According to LAK on r²SCAN geometries, the metal with the most spin at an O vacancy holding one H (charge 0; with one electron trapped on metals) in non-crystalline In–Ga–Zn oxide with [In]:[Ga]:[Zn] = 2:1:2 (remark: not checked against measurements; a learned potential made the glass; the isotropic part lacks core polarization; such forms are almost never the stable ones; most sites may ionize in a larger cell) has an A_iso(⁶⁹Ga), averaged over 4 sites where that is Ga of 2819 MHz, a minimum isotropic ⁶⁹Ga HFC over 4 sites where that is Ga of 1506 MHz, a highest isotropic ⁶⁹Ga hyperfine coupling constant among 4 sites where that is Ga of 3882 MHz and a scatter (1σ) of the isotropic ⁶⁹Ga hyperfine coupling over 4 sites where that is Ga of 1012 MHz.
At the PBEsol on HSE06 geometries level, a Si dangling bond (backed by three N) with Al in place of the Si (charge -1; spin moment 1 μB; 2.1 Å into the amorphous Si3N4 from the interface; nearest its centre are Al at 0.0 Å, N at 1.8 Å and N at 1.9 Å) in a stack of SiO2-on-Si3N4 structure (remark: atoms' shifts narrowly missed their lab check; one small model of the interface) shows a defect-induced N 1s BE shift in the initial-state approximation (one atom, 1.8 Å from the defect center) of -1.45 eV, a change in N 1s binding energy on introducing the defect (initial-state model, 2-atom average at 1.9 Å from the defect centre) of -1.38 eV, a defect-induced Si 2p BE shift in the initial-state approximation (one atom, 2.9 Å from the defect center) of -0.85 eV, a defect-induced O 1s BE shift in the initial-state approximation (one atom, 3.0 Å from the defect center) of -0.48 eV, a defect-induced Si 2p BE shift in the initial-state approximation (one atom, 3.0 Å from the defect center) of -0.84 eV and a defect-induced Si 2p core-level binding energy shift (initial-state approximation, single atom at 3.2 Å from the defect centre, 3rd highest in value of 3 groups there) of -0.96 eV.
According to rev-vdW-DF2, Al(N(CH3)2)Cl adsorbed on Al-terminated Ni2Al3(10-11) has a d_min(Al_ads-Al_surf) of 2.65 angstrom, a closest N(ads)–Al(surf) contact of 1.99 angstrom, an intra-adsorbate Al–N bond length of 1.98 angstrom, an intra-adsorbate C–N bond length of 1.48 angstrom and an intra-adsorbate Al–Cl bond length of 2.15 angstrom.
According to HISS, the V_{Ge}–O_{i} center in zinc-blende SiGe (an ordered alloy, net spin 0 μB at charge 0 and 1 μB at charge -1, in a metastable form at charge -1) has a ΔQ (0/-1) of 3.19 amu^½ Å and a largest atomic displacement between the 0 and -1 charge states of 0.21 angstrom.
At the HSE06 level, the Si_{As}–V_{Ga} center in GaAs (net spin 1 μB at charge -1 and 0 μB at charge -2) (remark: one charge is never the lowest (negative U); such values missed their lab check) shows a PL band width W(0 K) for electron capture by the -1 state of 0.11 eV and an emission linewidth at 0 K for hole capture by the -2 charge state of 0.08 eV.
According to optB86b-vdW on r²SCAN geometries, dissolved Zr in HfB2 in P6/mmm (rich limits set by the pure elements or spontaneous vacancies, ignoring other compounds) (remark: the same calculation in r2SCAN missed its lab check; may not be converged with the cell's size; this route is in doubt) has a Hf-rich equilibrium activation enthalpy of diffusion via V_Hf, with its most stable site as the zero of energy of 11.28 eV and an activation energy for Hf-vacancy-mediated diffusion at equilibrium under B-rich conditions, referenced to the most stable site of 8.16 eV.
According to r²SCAN, an O atom (bonded to 2 Ga and 1 Zn; 3.17 Å from the defect) at interstitial H (charge -1; as H on metal; nearest metals Ga at 1.6 Å, Zn at 2.2 Å, Zn at 2.8 Å, Ga at 2.9 Å and Ga at 3.0 Å) in amorphous gallium zinc oxide with an atomic Ga:Zn ratio of 5:1 (remark: such values missed their lab check; a learned potential made the glass; usually not the lowest form at this charge) has an electric quadrupole coupling constant C_Q of the O-17 nucleus of 4.75 MHz and a η_Q of 0.85.
At the HSE06 level, the N_{O}–Si_{Y} center in cubic Y2O3 (charge +3, spin 1/2, on the Y site with 6 O at a mean 2.28 Å, about C1 symmetry, nucleus: Y with 6 O at 2.18 to 2.47 Å, 3.37 Å from the atom with the most spin) shows a spin-up minus spin-down electron count in the atom's Voronoi cell of 0.006 electrons, a PAW-sphere s spin population of the atom of 0.001 electrons, a p-orbital spin population in the atom's PAW sphere of 0.004 electrons, a d contribution to the site's PAW-sphere spin magnetisation of 0.005 electrons and a f component of the site's PAW-sphere spin magnetisation of 0.001 electrons.